At the r²SCAN level, a Pt5ZnAs(001) slab (P4/mmm) (terminated by a half-occupied layer of As, with 2 Pt beneath) shows a work function of 5.26 eV. At the r²SCAN level, the (001) surface of Ti3WB4 (Pm) (ending in Ti over B, B and W) shows a work function of 2.52 eV. At the HSE06 level, a X2-yttrium monosilicate(001) slab (Y-terminated, with O and O beneath, from the bulk band edges) shows an ionization potential of 6.59 eV. According to HSE06, the Mg_Ga-H_i associate in zinc-blende gallium(III) arsenide has a transition level above valence band (0/-2) of 1.29 eV and a transition level below conduction band (0/-2) of 0.05 eV. At the r²SCAN with HSE06 band edges level, interstitial O in scheelite-type ScVO4 (I41/a) (in the growth that favours it most) shows a formation energy with Fermi level at valence band top (charge +2) of 1.19 eV, a formation energy with Fermi level at valence band top (charge +1) of 1.98 eV, a formation energy with Fermi level at valence band top (charge 0) of 3.21 eV, a formation energy with Fermi level at valence band top (charge -1) of 6.16 eV and a formation energy with Fermi level at valence band top (charge -2) of 8.34 eV. According to r²SCAN+rVV10, an ordered Mg0.25Hg0.75S(100) slab (P-43m) (terminated by a half-occupied layer of Hg, with 2 S beneath) has a tensile surface stress averaged over directions of 0.1 N/m. At the r²SCAN with HSE06 band edges level, Mg on Y's site in Y4Al2O9 (P21/c) (site 4e at 0.41 0.63 0.06) (remark: further charges may be stable) shows a transition level above valence band (0/-1) of 1.56 eV and a transition level below conduction band (0/-1) of 4.56 eV. According to r²SCAN, a MgCr3(SO4)6(10-11) slab (R3) (terminated by a half-occupied layer of O, with 2 O beneath) has a work function of 8.22 eV. According to HSE06, V_N in hexagonal boron nitride has a transition level above valence band (+1/0) of 3.31 eV, a transition level below conduction band (+1/0) of 2.21 eV, a transition level above valence band (0/-1) of 4.30 eV and a transition level below conduction band (0/-1) of 1.22 eV. At the HSE06 level, an ordered Ga0.75Al0.25P(001) slab (I-42m) (terminated by a half-occupied layer of Ga, with 2 P beneath, from the bulk band edges) shows an ionization potential of 5.43 eV. At the r²SCAN with HSE06 band edges level, S_Se in ordered ZnSe0.25S0.75 (P-43m) (at the defect's most favorable μ limit) shows a formation energy with Fermi level at valence band top (charge 0) of -0.05 eV. At the HSE06 level, the (001) surface of Ag2Al2SeS3 (C2) (ending in Ag over Se, from the bulk band edges) shows an electron affinity of 3.51 eV. At the r²SCAN level, an YAlGe(010) slab (Cmcm) (terminated by a half-occupied layer of Al, with Ge beneath) shows a work function of 4.22 eV. According to r²SCAN, the (101) surface of Cs3MgH5 (I4/mcm) (ending in half a plane of H over H and Cs) has a filled surface states above valence top of 0.35 eV and a tensile surface stress averaged over directions of 0.0 N/m. According to HSE06, the (10-12) surface of SrRu2O6 (P63/mcm) (ending in 2 O over Ru, from the bulk band edges) has an electron affinity of 4.77 eV. According to r²SCAN, an YAuAl3(101) slab (I4mm) (Y-terminated, with Al beneath and, on the other side, Al-terminated, with Al and Au beneath) has a mean surface energy of 1.45 J/m² and a mean tensile surface stress averaged over directions of 1.7 N/m.